{"compound": "Si(CH3)2(a) → SiCH3(a) + CH3(a) on the nickel (111) surface", "method": "harmonic transition-state theory on optB88-vdW//rev-vdW-DF2", "remark": "the same calculation in rev-vdW-DF2 missed its lab check on barriers", "log10 k_f(200 °C) in s⁻¹": 6.7, "log10 k_f(300 °C) in s⁻¹": 7.7, "log10 k_f(400 °C) in s⁻¹": 8.4, "log₁₀(k_−1/s⁻¹), reverse step, per site with θ = 1 for each reacting adsorbate, T = 300 °C": 7.4}
{"compound": "reaction iPr-dad* → CH3CH(CH3)NCHCNCH(CH3)CH3* + H* on Co/Si-terminated CoSi(100)", "system": "iPr-dad: 1,4-diisopropyl-1,4-diazabutadiene", "method": "harmonic transition-state theory on rev-vdW-DF2", "remark": "this method missed its lab check on barriers", "log10 k_f(200 °C) in s⁻¹": 9.8, "log10 k_f(300 °C) in s⁻¹": 10.5, "log10 k_f(400 °C) in s⁻¹": 11.0, "log₁₀(k_−1/s⁻¹), reverse step, per site with θ = 1 for each reacting adsorbate, T = 300 °C": 7.4, "log10 of the reactive sticking probability at 300 °C": 0.0}
{"compound": "the reaction SiH2Cl* → SiH2* + Cl* on Mo(110)", "method": "harmonic transition-state theory on optB88-vdW//rev-vdW-DF2", "remark": "the same calculation in rev-vdW-DF2 missed its lab check on barriers; the saddle is mainly another motion than the bond's breaking", "log10 k_f(200 °C) in s⁻¹": 7.7, "log10 k_f(300 °C) in s⁻¹": 8.5, "log10 k_f(400 °C) in s⁻¹": 9.0, "log₁₀(k_−1/s⁻¹), reverse step, per site with θ = 1 for each reacting adsorbate, T = 300 °C": 0.3}
{"compound": "reaction AlH(acac)* → Al(acac)* + H* on Ru(0001)", "system": "acac: acetylacetonate", "method": "harmonic transition-state theory on rev-vdW-DF2", "remark": "this method missed its lab check on barriers", "log10 k_f(200 °C) in s⁻¹": 13.0, "log10 k_f(300 °C) in s⁻¹": 13.1, "log10 k_f(400 °C) in s⁻¹": 12.9, "log₁₀(k_−1/s⁻¹), reverse step, per site with θ = 1 for each reacting adsorbate, T = 300 °C": 13.0}
{"compound": "splitting of surface-bound CH3CH(CH2)O into surface-bound CH3CH(CH)O and one hydrogen adatom on the silicon/titanium-terminated (131) face of C54 TiSi2 (a-axis shortest, c-axis longest)", "method": "harmonic transition-state theory on rev-vdW-DF2", "remark": "this method missed its lab check on barriers", "log10 k_f(200 °C) in s⁻¹": 4.6, "log10 k_f(300 °C) in s⁻¹": 6.1, "log10 k_f(400 °C) in s⁻¹": 7.1, "log₁₀(k_−1/s⁻¹), reverse step, per site with θ = 1 for each reacting adsorbate, T = 300 °C": 8.3}
{"compound": "reaction Sc(MeCp)2* + H* → Sc(MeCp)* + MeCpH* on Al/Sc-terminated Al3Sc(111)", "system": "MeCpH: 1-methylcyclopentadiene", "method": "harmonic transition-state theory on RPBE//rev-vdW-DF2", "remark": "the surface itself rearranges; only an estimate, as no saddle converged", "log₁₀(k_1/s⁻¹), forward step, per site with θ = 1 for each adsorbed reactant, T = 200 °C": -2.2, "log₁₀(k_1/s⁻¹), forward step, per site with θ = 1 for each adsorbed reactant, T = 300 °C": 0.3, "log₁₀(k_1/s⁻¹), forward step, per site with θ = 1 for each adsorbed reactant, T = 400 °C": 2.1, "log₁₀(k_−1/s⁻¹), reverse step, per site with θ = 1 for each reacting adsorbate, T = 300 °C": 5.2}
{"compound": "surface reaction CH2CH(ads) + O(ads) → CH2C(ads) + OH(ads) on Rh(111)", "method": "harmonic transition-state theory on rev-vdW-DF2", "remark": "this method missed its lab check on barriers", "log₁₀(k_1/s⁻¹), forward step, per site with θ = 1 for each adsorbed reactant, T = 200 °C": 2.5, "log₁₀(k_1/s⁻¹), forward step, per site with θ = 1 for each adsorbed reactant, T = 300 °C": 4.4, "log₁₀(k_1/s⁻¹), forward step, per site with θ = 1 for each adsorbed reactant, T = 400 °C": 5.8, "log₁₀(k_−1/s⁻¹), reverse step, per site with θ = 1 for each reacting adsorbate, T = 300 °C": 2.7}
{"compound": "surface reaction CH2CHC(ads) + O(ads) → CH2CC(ads) + OH(ads) on Ir(211)", "method": "harmonic transition-state theory on optB88-vdW//rev-vdW-DF2", "remark": "the same calculation in rev-vdW-DF2 missed its lab check on barriers", "log₁₀(k_1/s⁻¹), forward step, per site with θ = 1 for each adsorbed reactant, T = 200 °C": -4.2, "log₁₀(k_1/s⁻¹), forward step, per site with θ = 1 for each adsorbed reactant, T = 300 °C": -1.1, "log₁₀(k_1/s⁻¹), forward step, per site with θ = 1 for each adsorbed reactant, T = 400 °C": 1.1, "log₁₀(k_−1/s⁻¹), reverse step, per site with θ = 1 for each reacting adsorbate, T = 300 °C": -1.7}
{"compound": "IrCl(CO)3* + H* → Ir(CO)3* + HCl* on the Si-terminated IrSi(011) surface (b < a < c)", "method": "harmonic transition-state theory on rev-vdW-DF2", "remark": "this method missed its lab check on barriers; the barrier may be too low, as DFT didn't follow the whole path; a much lower path may exist", "log₁₀(k_1/s⁻¹), forward step, per site with θ = 1 for each adsorbed reactant, T = 200 °C": 0.1, "log₁₀(k_1/s⁻¹), forward step, per site with θ = 1 for each adsorbed reactant, T = 300 °C": 2.5, "log₁₀(k_1/s⁻¹), forward step, per site with θ = 1 for each adsorbed reactant, T = 400 °C": 4.2, "log₁₀(k_−1/s⁻¹), reverse step, per site with θ = 1 for each reacting adsorbate, T = 300 °C": 6.7}
{"compound": "the reaction AlI* → Al* + I* on Al/Ni-terminated NiAl(110)", "method": "harmonic transition-state theory on rev-vdW-DF2", "remark": "this method missed its lab check on barriers", "log10 k_f(200 °C) in s⁻¹": 5.7, "log10 k_f(300 °C) in s⁻¹": 6.9, "log10 k_f(400 °C) in s⁻¹": 7.7, "log₁₀(k_−1/s⁻¹), reverse step, per site with θ = 1 for each reacting adsorbate, T = 300 °C": 10.9, "log10 of the reactive sticking probability at 300 °C": 0.0}
{"compound": "CH3C(CH2)O(a) → CH3CO(a) + CH2(a) on the copper (111) surface", "method": "harmonic transition-state theory on r2SCAN+rVV10//rev-vdW-DF2", "remark": "the same calculation in rev-vdW-DF2 missed its lab check on barriers", "log10 k_f(200 °C) in s⁻¹": -3.2, "log10 k_f(300 °C) in s⁻¹": -0.4, "log10 k_f(400 °C) in s⁻¹": 1.6, "log₁₀(k_−1/s⁻¹), reverse step, per site with θ = 1 for each reacting adsorbate, T = 300 °C": 10.9}
{"compound": "reaction Ni(acac)2* + H* → Ni(acac)* + Hacac* on Ni/Si-terminated NiSi(111)", "system": "Hacac: acetylacetone (enol), acac: acetylacetonate", "method": "harmonic transition-state theory on RPBE//rev-vdW-DF2", "remark": "an adsorbed state has a lower form, perhaps behind a barrier; only an estimate, as no saddle converged", "log₁₀(k_1/s⁻¹), forward step, per site with θ = 1 for each adsorbed reactant, T = 200 °C": 4.5, "log₁₀(k_1/s⁻¹), forward step, per site with θ = 1 for each adsorbed reactant, T = 300 °C": 5.8, "log₁₀(k_1/s⁻¹), forward step, per site with θ = 1 for each adsorbed reactant, T = 400 °C": 6.8}
{"compound": "SiHF3* -> SiF3* + H* on RhSi(011) with the MnP structure, Si-terminated, in the b < a < c setting", "method": "harmonic transition-state theory on rev-vdW-DF2", "remark": "this method missed its lab check on barriers; the saddle is mainly another motion than the bond's breaking", "log10 k_f(200 °C) in s⁻¹": 11.4, "log10 k_f(300 °C) in s⁻¹": 11.4, "log10 k_f(400 °C) in s⁻¹": 11.4, "log₁₀(k_−1/s⁻¹), reverse step, per site with θ = 1 for each reacting adsorbate, T = 300 °C": 4.2, "log10 of the reactive sticking probability at 300 °C": -1.9}
{"compound": "elementary step RhH(PF3)2* → RhH(PF3)* + PF3* on RhAl(110) with mixed Al/Rh termination", "method": "harmonic transition-state theory on RPBE//rev-vdW-DF2", "remark": "no saddle, as the path falls straight to the products", "log10 k_f(200 °C) in s⁻¹": 6.3, "log10 k_f(300 °C) in s⁻¹": 7.5, "log10 k_f(400 °C) in s⁻¹": 8.4, "log₁₀(k_−1/s⁻¹), reverse step, per site with θ = 1 for each reacting adsorbate, T = 300 °C": 3.8}
{"compound": "loss of one H atom from adsorbed CHNH to the surface, forming HCN* and H*, on Al-terminated CuAl2(001) (θ phase)", "method": "harmonic transition-state theory on r2SCAN+rVV10//rev-vdW-DF2", "remark": "the same calculation in rev-vdW-DF2 missed its lab check on barriers", "log10 k_f(200 °C) in s⁻¹": -4.8, "log10 k_f(300 °C) in s⁻¹": -1.7, "log10 k_f(400 °C) in s⁻¹": 0.6}
{"compound": "the reaction SiN* → N* + Si* on Si-terminated CoSi2(111)", "method": "harmonic transition-state theory on optB88-vdW//rev-vdW-DF2", "remark": "the same calculation in rev-vdW-DF2 missed its lab check on barriers; the surface itself rearranges", "log10 k_f(200 °C) in s⁻¹": -0.9, "log10 k_f(300 °C) in s⁻¹": 1.4, "log10 k_f(400 °C) in s⁻¹": 3.1, "log₁₀(k_−1/s⁻¹), reverse step, per site with θ = 1 for each reacting adsorbate, T = 300 °C": 9.6}
{"compound": "reaction TiCpCl2* + AlH3Cl* → TiHCpCl2* + AlH2Cl* on Al-terminated γ-TiAl(110)", "method": "harmonic transition-state theory on optB88-vdW//rev-vdW-DF2", "remark": "the same calculation in rev-vdW-DF2 missed its lab check on barriers; a bond is so stretched that an adsorbate may be little more than its pieces; the barrier may be far too high, as the path may not begin at the reactant's lowest pose; further bonds break past the saddle", "log₁₀(k_1/s⁻¹), forward step, per site with θ = 1 for each adsorbed reactant, T = 200 °C": 8.7, "log₁₀(k_1/s⁻¹), forward step, per site with θ = 1 for each adsorbed reactant, T = 300 °C": 9.4, "log₁₀(k_1/s⁻¹), forward step, per site with θ = 1 for each adsorbed reactant, T = 400 °C": 9.9, "log₁₀(k_−1/s⁻¹), reverse step, per site with θ = 1 for each reacting adsorbate, T = 300 °C": 9.3}
{"compound": "the reaction Al(C2H5)I* → Al(C2H5)* + I* on Al-terminated Al3Ta(110)", "method": "harmonic transition-state theory on rev-vdW-DF2", "remark": "this method missed its lab check on barriers; the saddle has no imaginary mode on a rigid slab", "log10 k_f(200 °C) in s⁻¹": 9.3, "log10 k_f(300 °C) in s⁻¹": 9.9, "log10 k_f(400 °C) in s⁻¹": 10.3, "log₁₀(k_−1/s⁻¹), reverse step, per site with θ = 1 for each reacting adsorbate, T = 300 °C": 12.5}
{"compound": "dissociation step AlH2(CH3CH(CH3)O)(ad) → AlH2(ad) + CH3CH(CH3)O(ad) on the Al-terminated Al3Ti(110) slab", "method": "harmonic transition-state theory on optB88-vdW//rev-vdW-DF2", "remark": "the same calculation in rev-vdW-DF2 missed its lab check on barriers", "log10 k_f(200 °C) in s⁻¹": 7.8, "log10 k_f(300 °C) in s⁻¹": 8.6, "log10 k_f(400 °C) in s⁻¹": 9.2, "log₁₀(k_−1/s⁻¹), reverse step, per site with θ = 1 for each reacting adsorbate, T = 300 °C": 12.0, "log10 of the reactive sticking probability at 300 °C": 0.0}
{"compound": "cyclo[CH(SiCl)CHCHCHCH]* decomposition to adsorbed cyclopentadienyl and SiCl* over Ni-terminated δ-Ni2Si(100) (indexed with b < a < c)", "method": "harmonic transition-state theory on rev-vdW-DF2", "remark": "this method missed its lab check on barriers", "log10 k_f(200 °C) in s⁻¹": 6.6, "log10 k_f(300 °C) in s⁻¹": 7.8, "log10 k_f(400 °C) in s⁻¹": 8.7, "log₁₀(k_−1/s⁻¹), reverse step, per site with θ = 1 for each reacting adsorbate, T = 300 °C": 7.6}
{"compound": "reaction Ti(N(CH3)2)3* → Ti(N(CH3)2)2* + N(CH3)2* on Si-terminated TiSi(210) (axes b < c < a)", "method": "harmonic transition-state theory on rev-vdW-DF2", "remark": "this method missed its lab check on barriers", "log10 k_f(200 °C) in s⁻¹": 4.4, "log10 k_f(300 °C) in s⁻¹": 6.2, "log10 k_f(400 °C) in s⁻¹": 7.4, "log₁₀(k_−1/s⁻¹), reverse step, per site with θ = 1 for each reacting adsorbate, T = 300 °C": 9.2}
{"compound": "cyclo[CH2CH2CH2CH2CH]* → cyclo[CH2CH2CH2CHCH]* + H* on CsCl-type RuSi(110) with mixed Ru/Si termination", "method": "harmonic transition-state theory on rev-vdW-DF2", "remark": "this method missed its lab check on barriers", "log10 k_f(200 °C) in s⁻¹": 8.1, "log10 k_f(300 °C) in s⁻¹": 9.0, "log10 k_f(400 °C) in s⁻¹": 9.6, "log₁₀(k_−1/s⁻¹), reverse step, per site with θ = 1 for each reacting adsorbate, T = 300 °C": 6.0}
{"compound": "bond scission in MoO(NH2)Cl* to give MoOCl* and NH2* on a β-Mo2N(001) slab terminated by Mo and N atoms", "method": "harmonic transition-state theory on rev-vdW-DF2", "remark": "this method missed its lab check on barriers", "log10 k_f(200 °C) in s⁻¹": 6.4, "log10 k_f(300 °C) in s⁻¹": 7.5, "log10 k_f(400 °C) in s⁻¹": 8.4, "log₁₀(k_−1/s⁻¹), reverse step, per site with θ = 1 for each reacting adsorbate, T = 300 °C": 7.7}
{"compound": "reaction HCl* → Cl* + H* on Si-terminated tetragonal MoSi2(112) precovered with 8.1 Cl per nm²", "system": "1.24 nm² cell", "method": "harmonic transition-state theory on RPBE//rev-vdW-DF2", "remark": "the surface itself rearranges; the layer rearranges into a lower form than its reference; the layer has a lower arrangement that the search missed; counts from the reactant's rearranged layer; the top may be too high, as its layer is in a higher form than the reactant's; may include a further rebuilding of the surface", "log10 k_f(200 °C) in s⁻¹": -4.8, "log10 k_f(300 °C) in s⁻¹": -2.0, "log10 k_f(400 °C) in s⁻¹": -0.1}